Computed values

amorphous oxide with a metal composition of In:Ga:Zn = 3:1:1, In atom (bonded to 5 O and 1 H; to 6 O without the defect; 2.32 Å from the defect) at an O vacancy holding one H (charge +1; as H on metal; the missing O was bonded to 2 In, 1 Ga and 1 Zn; nearest metals Ga at 1.8 Å, Zn at 2.3 Å, In at 2.6 Å, In at 2.9 Å and In at 3.1 Å)
functional: LAK on r²SCAN geometries
remark: such values missed their lab check, which had only other elements; a learned potential made the glass
¹¹⁵In quadrupole coupling C_Q (eQV_zz/h): -260 MHz

a-In-Zn-O (cation ratio In:Zn = 2:1), In atom (bonded to 5 O at 2.04 to 2.25 Å), defect-free, quenched sample 8
functional: LAK on r²SCAN geometries
remark: such values missed their lab check, which had only other elements; a learned potential made the glass
¹¹⁵In quadrupole coupling C_Q (eQV_zz/h): 215 MHz

amorphous oxide with a metal composition of In:Ga:Zn = 1:2:1, In atom (with a share of the trapped electrons; neighbours O at 2.07, 2.14 and 2.18 Å; nearest metal In at 2.84 Å; 3.03 Å from the defect) at interstitial H (charge -1; as a hydroxyl; nearest metals Ga at 2.3 Å, Ga at 2.3 Å, Zn at 2.8 Å, Zn at 3.0 Å and In at 3.0 Å)
functional: r²SCAN
remark: such values missed their lab check, which had only other elements; a learned potential made the glass; metals trap two of the electrons, and in HSE06 such forms are almost never as stable as charge +1; includes a lasting rearrangement of the glass
¹¹⁵In quadrupole coupling C_Q (eQV_zz/h): -336 MHz
EFG asymmetry parameter η: 0.28

a-In-Ga-O (cation ratio In:Ga = 1:1), In atom (bonded to 6 O; 3.29 Å from the defect) at interstitial H (charge -1; as a hydroxyl; nearest metals Ga at 2.6 Å, In at 2.7 Å, In at 2.9 Å, In at 2.9 Å and Ga at 2.9 Å)
functional: HSE06 on r²SCAN geometries
remark: such values missed their lab check, which had only other elements; a learned potential made the glass; metals trap two of the electrons, and in HSE06 such forms are almost never as stable as charge +1
¹¹⁵In quadrupole coupling C_Q (eQV_zz/h): 260 MHz

a-In-Ga-O (cation ratio In:Ga = 2:1), In atom (bonded to 7 O; 3.68 Å from the defect) at an O vacancy holding two H (charge 0; as two H on metals; the missing O was bonded to 1 In and 2 Ga; nearest metals Ga at 1.9 Å, Ga at 2.0 Å, In at 2.5 Å, In at 3.1 Å and In at 3.3 Å)
functional: r²SCAN
remark: such values missed their lab check, which had only other elements; a learned potential made the glass
¹¹⁵In quadrupole coupling C_Q (eQV_zz/h): 165 MHz
EFG asymmetry parameter η: 0.76

amorphous In-Ga oxide (In:Ga = 3:1), In atom (bonded to 5 O and 1 H; to 5 O without the defect; 2.38 Å from the defect) at two interstitial H from a split H2 (charge 0; as one H on metal and a hydroxyl; the metals nearest to either H are In at 1.9 Å, In at 2.4 Å, Ga at 2.4 Å, In at 2.5 Å and In at 2.9 Å)
functional: HSE06 on r²SCAN geometries
remark: such values missed their lab check, which had only other elements; a learned potential made the glass
¹¹⁵In quadrupole coupling C_Q (eQV_zz/h): 264 MHz

amorphous In-Ga-Zn oxide (In:Ga:Zn = 2:1:2), In atom (bonded to 5 O; 3.17 Å from the defect) at interstitial H (charge -1; as H on metal; nearest metals Zn at 1.7 Å, Zn at 1.7 Å, In at 3.2 Å, In at 3.2 Å and Zn at 3.5 Å)
functional: r²SCAN
remark: such values missed their lab check, which had only other elements; a learned potential made the glass; usually not the lowest form at this charge
¹¹⁵In quadrupole coupling C_Q (eQV_zz/h): 308 MHz
EFG asymmetry parameter η: 0.38

amorphous oxide with a metal composition of In:Ga:Zn = 2:3:1, In atom (bonded to 6 O; 2.98 Å from the defect) at interstitial H (charge +1; as a hydroxyl; nearest metals Ga at 2.3 Å, Ga at 2.6 Å, In at 2.6 Å, In at 3.0 Å and Ga at 3.0 Å)
functional: LAK on r²SCAN geometries
remark: such values missed their lab check, which had only other elements; a learned potential made the glass
¹¹⁵In quadrupole coupling C_Q (eQV_zz/h): -307 MHz

amorphous oxide with a metal composition of In:Ga:Zn = 10:1:1, In atom (bonded to 6 O; 3.50 Å from the defect) at an O vacancy (charge +2; the missing O was bonded to 4 In; nearest metals In at 2.2 Å, In at 2.4 Å, In at 2.7 Å, In at 2.8 Å and In at 3.5 Å)
functional: HSE06 on r²SCAN geometries
remark: such values missed their lab check, which had only other elements; a learned potential made the glass
¹¹⁵In quadrupole coupling C_Q (eQV_zz/h): 195 MHz

amorphous oxide with a metal composition of In:Ga:Zn = 2:1:3, In atom (bonded to 5 O; 3.78 Å from the defect) at an O vacancy holding one H (charge +1; as H on metal; the missing O was bonded to 1 In, 1 Ga and 1 Zn; nearest metals Zn at 1.9 Å, In at 2.2 Å, In at 3.0 Å, Zn at 3.1 Å and Zn at 3.1 Å)
functional: r²SCAN
remark: such values missed their lab check, which had only other elements; a learned potential made the glass; includes a lasting rearrangement of the glass
¹¹⁵In quadrupole coupling C_Q (eQV_zz/h): 412 MHz
EFG asymmetry parameter η: 0.35

amorphous oxide with a metal composition of In:Ga:Zn = 5:1:6, In atom (bonded to 5 O; 2.18 Å from the defect) at an O vacancy (charge +2; the missing O was bonded to 2 In and 2 Zn; nearest metals In at 2.2 Å, Zn at 2.5 Å, Zn at 2.5 Å, Zn at 2.9 Å and Zn at 3.2 Å)
functional: HSE06 on r²SCAN geometries
remark: such values missed their lab check, which had only other elements; a learned potential made the glass; includes a lasting rearrangement of the glass
¹¹⁵In quadrupole coupling C_Q (eQV_zz/h): 244 MHz

amorphous In-Ga-Zn oxide (In:Ga:Zn = 3:2:1), In atom (bonded to 7 O; 3.92 Å from the defect) at interstitial H (charge -1; as a hydroxyl; nearest metals In at 2.4 Å, Zn at 2.4 Å, In at 2.5 Å, Ga at 2.6 Å and In at 3.1 Å)
functional: HSE06 on r²SCAN geometries
remark: such values missed their lab check, which had only other elements; a learned potential made the glass; metals trap two of the electrons, and in HSE06 such forms are almost never as stable as charge +1
¹¹⁵In quadrupole coupling C_Q (eQV_zz/h): 177 MHz